| Formula | Space group | Method | Remark | Heat of formation [eV atom⁻¹] |
|---|---|---|---|---|
| HfReSe3Te | P3m1 | vdW-DF | - | -0.59 |
| InO4Ru | P2_1/c | PBEsol | doubtful | -1.24 |